Simulation summary

Within rev-vdW-DF2, In substituting for Te (3-fold site) in rhombohedral GeAs2Te4 (R-3m) (substitution level 1/16) is found to have a calculated gap between filled and empty levels of 0.000 eV.
Within HSE06, Mn substituting for Pd in L12 SnPd3 (substitution level 1/24) is found to have a calculated gap between filled and empty levels of 0.000 eV and a largest spin moment on one atom of 4.493 μB.
A neutral missing P atom (site 5 of 6) in rhombohedral Al7P6As (R3m) (56-atom supercell) was studied in PBEsol0, where its calculated gap between filled and empty levels equals 0.000 eV.
orthorhombic GaIn5P2Sb4 (Pmm2) was studied in r2SCAN+D3(BJ), where its calculated gap between filled and empty levels equals 0.000 eV.
Neutral interstitial H in trigonal InZnMoF6 (P312) (27-atom supercell) was studied in RS-DDH, where its calculated gap between filled and empty levels equals 4.463 eV, its net spin moment of the cell equals 8 μB and its largest spin moment on one atom equals 2.013 μB.
Within SCAN+rVV10, In7NP6 (Imm2) is found to have a calculated gap between filled and empty levels of 0.024 eV.
A neutral missing In atom in orthorhombic AlInAsSb (Pmn21) (32-atom supercell) was studied in HSE06, where its calculated gap between filled and empty levels equals 0.000 eV.
A neutral missing Se atom (next to 3 Mo) in hexagonal MoW3Se4Te4 (P-6m2) (48-atom supercell) was studied in RS-DDH (remark: doubtful: the moment doesn't fit the electron count, so bands are partly filled on this k-mesh), where its calculated gap between filled and empty levels equals 0.000 eV, its net spin moment of the cell equals 1 μB and its largest spin moment on one atom equals 0.268 μB.